Compound, Symmetry, System, Method, Remark, Result
Cu2Ge, P4/nmm, -, HISS, -, density of states N(E) averaged over approximately E_F ± 0.2 eV 0.265 states/eV per atom
Ca3La4 (101) surface, I4/mmm, thickness t = 11.1 Å, HSE06, -, density of states N(E) averaged over approximately E_F ± 0.2 eV 1.003 states/eV per atom
Rh2NiAl4, R-3m, "(10-11) surface, 14.1 Å film", TM, -, density of states N(E) averaged over approximately E_F ± 0.2 eV 0.355 states/eV per atom
YCuP, I4_1md, -, r2SCAN, -, density of states N(E) averaged over approximately E_F ± 0.2 eV 0.397 states/eV per atom
AgCu6, Immm, -, LDA, -, density of states N(E) averaged over approximately E_F ± 0.2 eV 0.274 states/eV per atom
Ti3Ru2, P4/mmm, "(101) surface, 11.9 Å film", r2SCAN+rVV10, -, density of states N(E) averaged over approximately E_F ± 0.2 eV 0.699 states/eV per atom
Ca6GaAl, I4/mmm, "(100) surface, 5.2 Å film", vdW-DF3-opt1, doubtful, density of states N(E) averaged over approximately E_F ± 0.2 eV 0.989 states/eV per atom
NiZrGeAs, P4/nmm, -, r2SCAN+rVV10, -, density of states N(E) averaged over approximately E_F ± 0.2 eV 0.795 states/eV per atom
RhCu, I4_1/amd, -, r2SCAN, -, density of states N(E) averaged over approximately E_F ± 0.2 eV 1.245 states/eV per atom; ⟨v_F⟩ 2.310 10⁵ m/s
ZrTi4Mn, C2/m, "(010) surface, 8.9 Å film", r2SCAN, -, density of states N(E) averaged over approximately E_F ± 0.2 eV 1.243 states/eV per atom
Cr2AlB2 MAB phase (100) surface, -, thickness t = 5.8 Å, r2SCAN+rVV10, -, density of states N(E) averaged over approximately E_F ± 0.2 eV 0.334 states/eV per atom; near-E_F spin polarization 71.63 %; maximum spin magnetic moment on a single atom 2.557 μ_B
Zr2TiN2, C2/m, "(010) surface, 4.6 Å film", r2SCAN, -, density of states N(E) averaged over approximately E_F ± 0.2 eV 0.462 states/eV per atom
Cr2NbMoN4, P3m1, "(11-20) surface, 7.0 Å film", HSE06, -, density of states N(E) averaged over approximately E_F ± 0.2 eV 0.312 states/eV per atom
Cs2BiF6, P-3m1, -, HISS, "doubtful: the average over energy may be far from the value at the Fermi level itself, and can even change the other way", density of states N(E) averaged over approximately E_F ± 0.2 eV 0.565 states/eV per atom
Zr3Pt2PdZn3, P-62m, -, r2SCAN, -, density of states N(E) averaged over approximately E_F ± 0.2 eV 0.597 states/eV per atom
RuAl8, -, "(100)-oriented film, roughly 13 Å in thickness, a {110} face of the cubic parent, outermost aluminum substituted with titanium", HISS, -, density of states N(E) averaged over approximately E_F ± 0.2 eV 0.372 states/eV per atom; near-E_F spin polarization -5.78 %; maximum spin magnetic moment on a single atom 1.330 μ_B
GdLa2O3, -, "(10-10)-oriented film, thickness t ≈ 9 Å (ordered-cell indices), Y substitution at the outermost La sites", HSE06, -, density of states N(E) averaged over approximately E_F ± 0.2 eV 0.211 states/eV per atom; near-E_F spin polarization -18.05 %; maximum spin magnetic moment on a single atom 7.005 μ_B
CsCl-type ScPt (110) surface, -, thickness t = 13.8 Å, HSE06, -, density of states N(E) averaged over approximately E_F ± 0.2 eV 0.499 states/eV per atom
CuGeP2, I-42d, -, optB88-vdW, -, density of states N(E) averaged over approximately E_F ± 0.2 eV 0.493 states/eV per atom
TiNiAl2 (11-20) surface, P3m1, thickness t = 7.0 Å, PBEsol, -, density of states N(E) averaged over approximately E_F ± 0.2 eV 0.807 states/eV per atom
Hf3NbCN2 (010) surface, Imm2, thickness t = 9.0 Å, r2SCAN, -, density of states N(E) averaged over approximately E_F ± 0.2 eV 0.518 states/eV per atom
In2GeSTe2, I4mm, -, r2SCAN, -, density of states N(E) averaged over approximately E_F ± 0.2 eV 0.442 states/eV per atom
TaW3, -, "(010)-oriented film, roughly 9 Å in thickness, a {110} face of the cubic parent, outermost tantalum substituted with niobium", HSE06, -, density of states N(E) averaged over approximately E_F ± 0.2 eV 0.509 states/eV per atom
TiMoAl4, -, "(001) film, about 12 Å thick ({001} on the underlying tetragonal axes), with Ni for the outermost Ti", r2SCAN, -, density of states N(E) averaged over approximately E_F ± 0.2 eV 0.601 states/eV per atom
Mn2Ga2Se5, P-3m1, -, r2SCAN+SOC, not the ground state, density of states N(E) averaged over approximately E_F ± 0.2 eV 0.054 states/eV per atom; maximum spin magnetic moment on a single atom 4.436 μ_B; magnitude of the largest atomic orbital magnetic moment 0.008 μ_B
Ta5RhPt4 (101) surface, P4/mmm, thickness t = 5.5 Å, HSE06, -, density of states N(E) averaged over approximately E_F ± 0.2 eV 0.525 states/eV per atom
Ca6NiSb2 (10-10) surface, P-62m, thickness t = 21.4 Å, MS-PBEl, -, density of states N(E) averaged over approximately E_F ± 0.2 eV 0.577 states/eV per atom
VNiSi (100) surface, Pnma, thickness t = 14.8 Å, PBEsol, "doubtful: the cells may be in different spin or electronic states, so their differences needn't come from the stated change", density of states N(E) averaged over approximately E_F ± 0.2 eV 0.974 states/eV per atom
Y5Cu4Ga (110) surface, P4/mmm, thickness t = 7.3 Å, HSE06, -, density of states N(E) averaged over approximately E_F ± 0.2 eV 0.653 states/eV per atom
Mg4ZnIn5, P-1, "(100) surface, 10.1 Å film", r2SCAN, -, density of states N(E) averaged over approximately E_F ± 0.2 eV 0.353 states/eV per atom
Mg6Pt5Ag, -, "(001)-oriented film, ~14 Å slab cut parallel to the {101} planes of the tetragonal parent structure", MS0, -, density of states N(E) averaged over approximately E_F ± 0.2 eV 0.275 states/eV per atom
Sc5IrIn4, P4/mmm, -, HSE06, doubtful, density of states N(E) averaged over approximately E_F ± 0.2 eV 0.346 states/eV per atom